First-principles data

orthorhombic Ti5Ru6 (Immm), +1% biaxial strain in the (100) plane by DFT-r2SCAN → distance from ruthenium to the furthest atom in its first coordination sphere 3.075 Å, out-of-plane strain normal to (100) -0.963 %